ilmenite-type cadmium metastannate, (10-10)-plane biaxial strain: +1.2% by r2SCAN => unit cell dimension c 15.20 Å, density 7.035 g/cm³, mean nearest-neighbour (NN) spacing 2.091 Å, minimum distance from Cd to its nearest neighbors 2.232 Å, maximum first-shell Cd–neighbour separation r_max 2.502 Å, strain perpendicular to the (10-10) plane -1.061 %; vs lab value: unstrained CdSnO3 (ilmenite, R-3): a = 5.454, c = 14.968 Å; unstrained CdSnO3 (perovskite type, Pnma): density = 7.615 g/cm³ (X-ray cell volume)
monoclinic AgIn2Ga in Cm by PBEsol (remark: without LO-TO splitting) => maximum zone-center phonon frequency (no LO-TO splitting) 173 cm^-1
monoclinic HZO (HfZrO4) in Pc, (001)-plane biaxial strain: -1% by r2SCAN => lowest zone-centre optic mode frequency (negative when imaginary) 130.7 cm^-1, orientationally averaged electronic relative permittivity εr,∞ 4.878, static refractive index n(0) averaged over directions 2.208
trigonal MoTiSiC3 in P3m1 by PBEsol => ΔHf 0.14 eV per atom
orthorhombic CaHN in Pnma by PBEsol => static k value 32.2
MgZnS2 in I-42d by HSE06 => theoretical electronic band gap 3.89 eV
rock-salt MgSe in Fm-3m, -3% biaxial strain in the (001) plane by r2SCAN => E_strain 18.44 meV/atom, direction-averaged in-plane stress σip (positive for tension) -5.160 GPa
triclinic RbSnAlF6 in P1, at the lattice parameters of CsSnAlF6 by PBEsol => static k value 16.3
tetragonal K4InBr5 in I4/m by SCAN => theoretical electronic band gap 3.33 eV
cubic double perovskite barium magnesium tungstate by PBEsol => Voigt–Reuss–Hill shear modulus 81.92 GPa, Hill-averaged Young's modulus 204.6 GPa, elastic stiffness c11 224.4 GPa, elastic stiffness c12 91.59 GPa, elastic stiffness c44 94.25 GPa, Poisson's ratio (Voigt–Reuss–Hill average) 0.249
Ag2CuAsS4 in I-4 by PBEsol => lowest zone-centre optic mode frequency (negative when imaginary) 20.97 cm^-1, average lattice thermal conductivity at room temperature 0.609 W m⁻¹ K⁻¹, phonon thermal conductivity perpendicular to the c-axis at room temperature 0.642 W m⁻¹ K⁻¹, lattice contribution to the c-axis thermal conductivity at room temperature 0.545 W m⁻¹ K⁻¹, average κL at room temperature (isotopically pure) 0.610 W m⁻¹ K⁻¹
rhombohedral RbTlSe in R3m by PBEsol (remark: without LO-TO splitting) => maximum zone-center phonon frequency (no LO-TO splitting) 130 cm^-1